Within PET-OMAD-S (machine-learned potential), Ca₄Ag₂PbBi in R3̄m, rhombohedral is found to have a heat of formation of -0.56 eV/atom.